We ran one-shot HSE06 on r²SCAN+rVV10 orbitals and geometries on a free-standing (001) film of 6 cation layers cut from monoclinic (P21/c) ZrO2 (2×1 cell, bare, doped with 2 N for O and 1 O vacancy per 54 Å² cell, dopants in the outermost cation layer) (remark: not checked against measurements; the k-mesh can miss a band edge) and found that its ionization potential (IP) at the face nearest the dopants is 7.40 eV, its ionization potential on the side away from the dopants is 8.12 eV, its depth of the conduction band minimum below the vacuum level of the face near the dopants is 2.74 eV, its surface electron affinity on the side of the slab furthest from the dopant atoms is 3.46 eV and its calculated VBM–CBM gap (counting any surface states) is 4.7 eV.